Simulation summary

[B3LYP-D4/C-PCM] first intermediate in the aqueous cleavage of the Si-O bond of Si(CH3)(OH)2-OSiH3 (a cluster model of a low-k organosilicate) by water (helped by H2SO4), 3 further explicit waters, etchant at 1 mol/L, its parts already together, associative path; at this point: adduct: internuclear distance of the scissile Si–O bond to the leaving group = 1.768 Å
[RPBE//r2SCAN+rVV10] Mo(110) (clean surface), trimethoxy(propyl)silane adsorbed, in-plane cell area 1.12 nm² (remark: not checked against measurements; the adsorbed molecule has a nearly broken bond): molecular adsorption energy (negative if bound) = 0.34 eV
[PBEsol on HSE06 geometries] α-quartz SiO2, H interstitial defect adjacent to a B-on-Si substitution (H_{i}–B_{Si}), charge -1, spin 1/2, about C1 symmetry, nucleus: B with 4 O at 1.46 to 1.47 Å, part of the defect, 2.69 Å from the atom with the most spin (remark: this charge is never the stable one): a_iso(¹¹B) = -0.74 MHz, dipolar hyperfine coupling T of ¹¹B (A∥ = a_iso + 2T) = 1.07 MHz, nuclear quadrupole coupling constant of ¹¹B = 0.14 MHz, N↑ − N↓ in the atom's Voronoi cell = 0.001 electrons
[HSE06 on r2SCAN geometries] amorphous In-Ga oxide (In:Ga = 1:1), O atom (bonded to 2 In and 2 Ga; 2.73 Å from the defect) at an O vacancy (charge +2; the missing O was bonded to 1 In and 2 Ga; nearest metals Ga at 2.3 Å, Ga at 2.3 Å, Ga at 2.6 Å, Ga at 2.8 Å and In at 3.1 Å) (remark: such values missed their lab check; a learned potential made the glass): ¹⁷O quadrupolar coupling constant C_Q = 3.76 MHz
[HISS] missing O atom near the interface of SiO2 with 4H-SiC(1-100), 0.3 Å into the amorphous SiO2 from interface 2, at a site bonded to 2 Si, Fermi level at the VBM of 4H-SiC, against O2 molecules (remark: one site in one model; not checked against measurements): defect formation energy in charge state +2 = 4.86 eV, defect formation energy in charge state +1 = 5.46 eV, defect formation energy in charge state 0 = 5.85 eV
[HSE06+rVV10 on r2SCAN+rVV10 geometries] lone zirconium atom on a free-standing one-layer 1H-MoSe2 membrane with one vacant Se column (two Se atoms missing), adatom binding site, substrate supercell of 79 atoms: absolute HOMO level on the vacuum scale, atom side = -5.39 eV, absolute LUMO level on the vacuum scale, atom side = -3.84 eV
[HSE06 on r2SCAN geometries] In-Ga-Zn oxide (amorphous, 2:1:1 metal atomic ratio), In atom (bonded to 6 O; 3.46 Å from the defect) at interstitial H (charge -1; as a hydroxyl; nearest metals Zn at 2.4 Å, Ga at 2.9 Å, In at 2.9 Å, In at 2.9 Å and In at 3.0 Å) (remark: such values missed their lab check, which had only other elements; a learned potential made the glass; it may ionize in a larger cell; metals trap two of the electrons, and in HSE06 such forms are almost never as stable as charge +1): C_Q(¹¹⁵In) = 116 MHz
[DFT (r2SCAN)] H interstitial in a stack of monoclinic HfO2(001) between two Ti3AlC(001) electrodes, at a depth of 4.1 Å into the electrode from interface 1, 7.5×10¹³ cm⁻² (remark: one site in one model): nearest-neighbor distance of the H atom, to Ti = 2.03 Å, atoms-in-molecules (AIM) net charge on the hydrogen atom = -0.93 e
[rev-vdW-DF2] Al(CH3)2 adsorbed on Cu(111) (remark: this method missed its lab check): E_form (ref. Al(s), CH4(g), H2(g)) = 0.46 eV
[HSE06 on r2SCAN geometries] amorphous InGaZnO4, Ga atom (with a share of the trapped electrons; neighbours O at 1.88, 1.89 and 1.90 Å; nearest metal Ga at 2.60 Å; 1.56 Å from the defect) at an O vacancy (charge 0; the missing O was bonded to 2 Ga and 1 Zn; nearest metals Ga at 1.6 Å, Ga at 1.6 Å, Zn at 2.0 Å, Zn at 3.8 Å and In at 3.8 Å) (remark: such values missed their lab check; a learned potential made the glass): ⁷¹Ga quadrupolar coupling constant C_Q = 14.0 MHz, η (EFG) = 0.31
[DFT (r2SCAN)] polar orthorhombic (Pca21) HfO2 with Ca on 6.25% of the cation sites and compensating vacancies on 3.12% of the O sites, (111) film at +2% biaxial strain, one quasi-random Hf30Ca2O62 cell, single domain, axis 1 the long one and 3 along the polarization as counted from fluorite (remark: not checked against measurements): stiffness matrix element C44 = 75 GPa, stiffness matrix element C55 = 51 GPa, stiffness matrix element C66 = 87 GPa
[harmonic transition-state theory on RPBE//rev-vdW-DF2] reaction cyclo[CH(SiCl3)CHCHCHCH]* → cyclo[CH(SiCl2)CHCHCHCH]* + Cl* on Si-terminated C49-TiSi2(021) (axes a < c < b) (remark: DFT didn't follow the whole path): log10 of the reverse reaction rate per site in s⁻¹ at unit coverages and 300 °C = -4.6, log10 of the reaction probability per incident gas molecule at 300 °C = -21.9
[HSE06 ΔSCF on r2SCAN geometries] c-Si, H interstitial defect adjacent to Al at a substitutional site (H_{i}–Al_{Si}), charge 0, atom: Al with 1 H at 1.70 Å and 4 Si at 2.38 to 3.07 Å, part of the defect (remark: such values missed their lab check, which had only other elements; one k-point can split like atoms by about 0.3 eV): Al 2p core-level shift with respect to Al_Si in the -1 charge state = 1.15 eV
[r2SCAN with HSE06 band edges + a hydrogenic model with r2SCAN's band mass] rutile GeO2 (space group P4_2/mnm, no. 136), Li interstitial defect (Li_{i}), optimal growth conditions for doping, Li at -2.31 eV on a chemical-potential scale where the pure element is 0 (remark: a lower state may be missing; not checked against measurements): E_f(q = 0, EF = E_VBM) = 2.36 eV
[r2SCAN+rVV10] clean Al(110) surface after uptake of 17.8 H atoms/nm², 0.90 nm² slab cell (remark: a rebuilt layer, which a real surface needn't reach; from a provisional projection): mean ICOHP per H-Al bond, added H with 2 Al neighbors = -3.13 eV, mean hydrogen–aluminum bond order (ICOBI) for added hydrogen bound to 2 Al = 0.40
[r2SCAN + spin-orbit coupling] cubic intermetallic Li2PtGa (space group F-43m, no. 216) (remark: not checked against measurements): Fermi surface area (both spin channels included) = 34.1 Å⁻², average Fermi velocity = 9.76 ×10⁵ m/s, DOS at EF = 0.323 states/(eV atom)